First-principles data

Crystal  Space group  Case  Method  Remark  Result
alpha-quartz SiO2  P3221  interstitial B, net spin 1 μB at charge +2 and 0 μB at charge +1, in a metastable form at charge +2  r2SCAN  one charge is never the lowest (negative U); from an extrapolated curve; such values missed their lab check  relaxation energy (charge +2, from the geometry of charge +1) 1.66 eV; Huang Rhys factor (charge +2, from the geometry of charge +1) 48
OH-terminated amorphous InGaZnO$_4$ (6.9 OH nm⁻²)  -  loss peak (mostly the symmetric C-H stretch of CH3 bonded to C) in the infrared difference spectrum (after less before, reacting groups only, field normal to the surface, 20 cm-1 line width) of the step O-H* + O-SiH2(NEt2)* → (O)2SiH2* + HNEt2 (earlier: SiH2(NEt2)2 binds at O-H and loses NEt2 as HNEt2), slab model with a cell area of 1.2 nm²  r²SCAN+rVV10  such values missed their lab check in r2SCAN+rVV10; one small patch, and a learned potential made the glass; the product may have lower forms  harmonic wavenumber 3019 cm-1
amorphous oxide with a metal composition of In:Ga:Zn = 1:4:1  -  Ga atom (bonded to 4 O; 3.48 Å from the defect) (the lower in coupling of 2 such) at an O vacancy (charge +2; the missing O was bonded to 3 Ga; nearest metals Ga at 2.4 Å, Ga at 2.7 Å, Ga at 2.9 Å, Ga at 3.3 Å and Ga at 3.5 Å)  r2SCAN  such values missed their lab check; a learned potential made the glass  quadrupole coupling C_Q of ⁷¹Ga 19.3 MHz; field-gradient asymmetry η 0.48
clean (100) surface of TiN  -  I atom (bonded to Ti of the surface) of reacted HI (split into I (on Ti) and H (on Ti)), surface concentration Γ = 0.86 nm⁻²  r²SCAN on r²SCAN+rVV10 geometries  other products may be lower  Bader charge of I (ground state) -0.65 e; Bader charge of I (with the core hole, counting its charge) -0.01 e; adsorbate's gain of Bader electrons with the core hole (which overstates the charge transfer) 0.36
5-layer stack of InSe in AbbA BccB CaaC AbbA CaaC stacking  -  stacking written from the bottom layer up, anion sites capitalized  rev-vdW-DF2  not checked against measurements  valence band maximum relative to the vacuum above -5.586 eV; conduction band minimum relative to the vacuum above -5.071 eV
Sb incorporated in place of trivalent Ge (bonded to three Ge) near the interface of the GeO$_2$/Ge(001) stack  -  1.4 Å deep in Ge, measured from interface 2  HSE06  one site in one model; not checked against measurements  passivation reaction energy (negative if exothermic) exchanging atoms with rhombohedral Sb and Ge (Fermi level at mid-gap of Ge) -0.57 eV
diamond-cubic Ge  -  Cr$_\text{Ge}$ center, at the measured lattice, charge -1, spin 3/2, about C3v symmetry, nucleus: Ge with 4 Ge at 2.42 to 2.45 Å, 4.12 Å from the atom with the most spin, mean of 3 alike  PBEsol on HSE06 geometries  may be spin-contaminated; sensitive to the k-mesh  net spin on the atom (in its Voronoi cell) 0.014 electrons
Ge vacancy near the interface between SiO$_2$ and relaxed Si$_{0.25}$Ge$_{0.75}$(001)  -  6.1 Å into Si$_{0.25}$Ge$_{0.75}$ from interface 2, local environment 3 Ge + 1 Si  HSE06  one site in one model; this method missed its lab check  isotropic Ge-73 hyperfine coupling of the atom with the most spin (charge state -1) -139.6 MHz